First-principles data

r2SCAN + SOC run on GaInCu₂Te₄ (No. 82), p-type conduction (remark: The undoped crystal's own electrons and holes change the coefficient by 10 μV/K or more up to 10¹⁸ per cm³ at 600 K and up to 10¹⁹ at 900 K, and the second set's often at heavier doping and lower temperature too. Those values, of which some even have their sign reversed, hang on the gap, and on giving electrons and holes the same relaxation time. r2SCAN usually makes a gap too narrow. HSE06 gives these bands a gap of 1.00 eV) finished: max. power factor/τ (Seebeck magnitude ≥ 100 μV/K, T = 600 K) = 17 ×10¹⁰ W/(m K² s), max. power factor/τ (Seebeck magnitude ≥ 100 μV/K, T = 900 K) = 37 ×10¹⁰ W/(m K² s)